## Ag5Cu3 [C2/m], (100) surface, 13.5 Å film
v2-sregTM results
work function φ: 4.36 eV

## Mg4RhNi (110) [P4/mmm], film thickness 8.8 Å
DFT-HSE06 results
remark: doubtful
work function φ: 3.96 eV

## Sc2Ni2Zn, film, in (010) orientation,, ≈8-Å-thick layer with the outermost Ni substituted by Co, indices in the ordered crystal's lattice basis
DFT-HSE06 results
work function φ: 3.63 eV

## WRh3Al2 (110) [P4/mmm], film thickness 12.1 Å
DFT-PBEsol results
work function φ: 4.77 eV

## PtNi6Zn2 (100) [C2/m], film thickness 3.8 Å
HISS results
work function φ: 3.95 eV

## Nb2Co3Cu (010) [Ama2], film thickness 12.3 Å
DFT-r2SCAN results
work function φ: 4.17 eV

## In2Al (001) [C2/c], film thickness 8.9 Å
DFT-HSE06 results
work function φ: 3.92 eV

## Sc5IrNi4 (110) [P4/mmm], film thickness 6.6 Å
DFT-PBEsol results
work function φ: 3.77 eV

## BaAuGe2 (100) [Cmcm], film thickness 11.8 Å
DFT (LDA) results
work function φ: 3.15 eV

## Ti4MoIr3 (100) [I4/mmm], film thickness 10.9 Å
r2SCAN+SOC results
work function φ: 4.60 eV

## Ti5CrRh4 [P4/mmm], (101) surface, 11.7 Å film
DFT-r2SCAN results
remark: doubtful
work function φ: 3.90 eV

## Mn2IrSi (110) [F-43m], film thickness 4.1 Å
DFT-PBEsol results
work function φ: 4.47 eV